Calculated properties

1. Mo1 S1 Se1 (Pnma, No. 62), neutral vacant Mo site, 24-atom supercell, referenced to the pure elements: optB88-vdW (remark: doubtful: it includes the strain energy of another functional's geometry) E_f 5.15 eV